compound  case  functional  remark  result
Si-O bond-breaking step in wet etching of SiO<sub>2</sub> (modeled by the SiF<sub>3</sub>-OSiH<sub>3</sub> cluster) by liquid water  neat H₂O, associative path, 2 added explicit H₂O  LC-ωPBE-D3(BJ)/SMD//B3LYP-D4  this method missed its lab check; no saddle was found, so a constrained structure stands in for it  ΔG of TS1 for Si-O bond formation at 25 °C with respect to the separate reactants 24.7 kJ/mol
the aqueous cleavage of the Si-Ge bond of SiH(GeH3)2-GeH3 (a cluster model of SiGe) by F⁻ with NH4⁺  3 further explicit waters, etchant at 1 mol/L, its parts already together, associative path  LC-ωPBE-D3(BJ)/SMD//B3LYP-D4  this method missed its lab check; no saddle was found, so a constrained structure stands in for it; in ωB97M-V/SMD it lies below a neighboring minimum, so is no barrier from that side  ΔG of TS1 for Si-F bond formation at 25 °C with respect to the separate reactants 67.3 kJ/mol
aqueous oxidation of the Si-Si bond of SiH(OH)-SiH2 in the ring SiH(OH)(SiH2)3 (a cluster model of amorphous silicon) by H2O2  explicit solvation by 3 extra waters, 1 molar etchant, oxidation in more than one elementary step  DLPNO-CCSD(T)/CBS//B3LYP-D4 plus ωB97M-V/SMD solvation  this method missed its lab check; in ωB97M-V/SMD it lies below a neighboring minimum, so is no barrier from that side  Gibbs energy of activation for TS1 measured from the separated reactants (Si-O formation and H transfer, 25 °C) 67.0 kJ/mol
H<sub>3</sub>O⁺-assisted hydrolysis of SiF<sub>3</sub>–OSi(OH)<sub>3</sub> (a cluster mimicking SiO<sub>2</sub>) at the Si–O bond in water  associative attack at 1 molar etchant, with 6 more water molecules included explicitly  LC-ωPBE-D3(BJ)/SMD//B3LYP-D4  this method missed its lab check; no saddle was found, so a constrained structure stands in for it; probably too high, as the hydronium must stay beside the bond  Gibbs energy of activation for TS1 measured from the separated reactants (Si-O formation and H transfer, 25 °C) 36.7 kJ/mol